Formula & Case & Method & Remark & Solution energy with NH$_3$ consumed and H$_2$O released [eV per N] \\
\hline
freestanding (001)-oriented Hf$_{0.5}$Zr$_{0.5}$O$_2$ thin film 6 cation layers thick, cut from the ferroelectric orthorhombic Pca2_1 phase & polar axis c, Hf and Zr in alternate planes, 1×2 cell, with 2 × (OH⁻ added on the positive face and H⁺ added on the negative face), doped with 2 N for O and 1 O vacancy per 53 Å² cell, dopants in the middle layers & LDA on r²SCAN+rVV10 geometries & not checked against measurements; includes the doped film's leaving its phase & 2.644 \\